cubic MnCo2Ge in Fm-3m, #225, substitutional As impurity at the Co site (AsCo), with 12.5% arsenic by PBEsol+DMFT -> largest long-lived d-shell local moment in the paramagnetic state 3.396 μ_B, maximum instantaneous local moment of a d shell 3.575 μ_B
Hf3Ru3Ge2Si in P-62m by r2SCAN+SOC -> V/N 16 A^3/atom
wolframite-type indium orthovanadate, substitutional Bi impurity at the In site (Bi(In)), 1 in every 4 substituted by DFT-HSE06 -> substitution energy E_sub 1.3 eV
orthorhombic MgZnSe2 in Pmc21, #26, (010) surface, 14.2 Å slab by MS0 -> computed minimum vertical band gap 2.600 eV
orthorhombic Sc4TeSe3Cl4 in Fmm2, #42 by CAM-B3LYP -> computed E_g 4.7 eV
beta-PdCu, substitutional Ag impurity at the Pd site (AgPd), 1 in every 16 substituted by PET-MAD-S 1.6 (machine-learned potential) -> substitution energy E_sub 0.4 eV
tetragonal Sc4FeGa3 in P4/mmm, #123, (110) surface, 4.5 Å slab by r2SCAN+rVV10 -> workfunction 3.5 eV
rhombohedral BaLa2Pt in R-3m, #166 by DFT-PBEsol -> lowest optical phonon frequency at Γ (imaginary shown as negative) 25.17 1/cm
rhombohedral hafnium indium carbide in R3m, #160 by DFT-PBEsol -> V/N 17 A^3/atom
hexagonal Ti2Sn in P63/mmc, #194, substitutional Cu impurity at the Sn site (CuSn), 1 in every 12 substituted by SG4 -> density of states within about 0.4 eV of the Fermi energy 1.037 states/eV per atom
BaPdAs, (11-20) film, about 9 Å thick, with Pt for the outermost Pd by DFT-r2SCAN -> workfunction 3.4 eV
Ca2Zn3Ga4Si in C222, Sn substituting for Ga (site 3 of 3), 1 in 12 by r2SCAN+SOC -> density of states within about 0.4 eV of the Fermi energy 0.246 states/eV per atom
trigonal Ti6NO2 in P-31m, #162 by SCAN+rVV10 -> density of states within about 0.4 eV of the Fermi energy 0.632 states/eV per atom
rhombohedral InGa4AsSb4 in R3m, #160, (11-20) surface, 8.6 Å slab by DFT-r2SCAN -> average nearest-neighbor distance 2.603 Å, slab thickness between the outermost nuclei 7.687 Å, shortest interatomic distance 2.419 Å
monoclinic MoNiB2 in P21/m, #11, (010) surface, 4.5 Å slab by DFT-r2SCAN -> density of states within about 0.2 eV of the Fermi energy 0.637 states/eV per atom
tetragonal YPd7Si2 in I4/mmm, #139, neutral interstitial O atom (O(i)), 30-atom host supercell, chemical potentials taken from the elemental phases by DFT-r2SCAN -> defect formation energy 0.0 eV
trigonal Al4PAs3 in P3m1, #156, (11-20) surface, 4.0 Å slab by DFT-HSE06 -> computed minimum vertical band gap 2.954 eV
cubic HfZr3CN3 in Pm-3m, #221 by AM05 -> density of states within about 0.4 eV of the Fermi energy 0.306 states/eV per atom
monoclinic Cu3AgCd2Ge2Te8 in C2, #5 by PET-MAD-S 1.6+D3(BJ) (machine-learned potential) -> aggregate shear-wave velocity V_S 1.722 km/s, θ_D from the mean sound velocity 187.4 K
HfFeGe in P4/nmm by DFT-PBEsol -> lattice parameter along the a axis 3.839 Å, lattice constant c 6.213 Å, crystal density 11.13 g/cc, average nearest-neighbor distance 2.498 Å, shortest interatomic distance 2.397 Å
Ti6Bi2P, (10-10) film, about 12 Å thick (on the ordered crystal's own axes), with Ta for the outermost Ti by TASK -> workfunction 3.7 eV
orthorhombic calcium metagermanate perovskite, substitutional B impurity at the Ge site (BGe), 1 in every 8 substituted by DFT-r2SCAN -> lattice parameter along the a axis 5.368 Å, b 7.431 Å, lattice constant c 5.259 Å, doped-site bond distance d_avg, averaged over the 6 nearest neighbours 1.872 Å, volume change per atom 1.265 %
tetragonal Pt8Ge in I4/mmm, #139 by PET-MAD-S 1.6 (machine-learned potential) -> elastic tensor component C44 45.71 GPa, ν_VRH 0.435, longitudinal wave velocity of the polycrystalline aggregate 3.521 km/s, aggregate shear-wave velocity V_S 1.194 km/s, θ_D from the mean sound velocity 163.1 K
tetragonal Sr2MgAg4Ga3 in P-4m2, #115, neutral Ga vacancy (VGa) (4-fold site), 30-atom host supercell, chemical potentials taken from the elemental phases by PET-OMat-S (machine-learned potential) -> defect formation energy 1.1 eV